DFT results

According to MS2, the (001) surface of pyrite-type SiP2 [Pa-3] (5.7 Å film) has an ionization energy of 4.76 eV.
Experiment gives the (110) surface of InP (F-43m) an ionisation energy of 5.69 eV ((110) face, photothreshold). At the GGA-PBEsol level, the (110) surface of zinc-blende indium(III) phosphide [#216] (t_film = 4.2 Å) shows an ionization energy of 5.39 eV.
According to PBE+D3(BJ), a freestanding sheet of PtSnS4 [#10] (2L) has an ionization energy of 6.10 eV.
According to HSE06@PBE, the (010) surface of monoclinic YLiO2 (t_film = 6.1 Å) has an ionization energy of 5.79 eV.
According to r²SCAN, the (110) surface of magnesium telluride [#225] (t_film = 8.4 Å) has an ionization energy of 5.07 eV.
According to r²SCAN, the (110) surface of zinc-blende SiGe [#216] (film thickness: 7.9 Å, termination: H) has an ionization energy of 4.77 eV.
According to r2SCAN+D3(BJ), a neutral missing Te atom (site 4 of 4) in a sheet of Bi2Sb2SeSTe4 (supercell size: 20 atoms) (remark: doubtful) has an ionization energy of 5.44 eV.
According to PBE0@PBE, the (110) surface of GeSiO4 [#20] (t_film = 10.0 Å) has an ionization energy of 9.75 eV.
At the GGA-PBE level, the (11-20) surface of CdZnS2 [P3m1] (7.9 Å film) shows an ionization energy of 6.12 eV.
At the GGA-PBEsol level, a Ga atom occupying a Ti lattice site in a sheet of TiZrP2Cl2 (1 out of 6) (remark: doubtful) shows an ionization energy of 5.96 eV.
According to HSE, a sheet of InS has an ionization energy of 6.89 eV.
At the GGA-PBEsol level, the (110) surface of NaC [I41/acd] (4.8 Å film) shows an ionization energy of 4.64 eV.